We ran r²SCAN on Pd3Tl2SeS(0001) in R3m and found that its r2SCAN-calculated hydrogen adsorption energy ΔE_H is 0.02 eV, its r2SCAN-calculated sulfur adsorption energy ΔE_S is -0.245 eV and its E_ads(H) − E_ads(S) (r2SCAN) is 0.26 eV.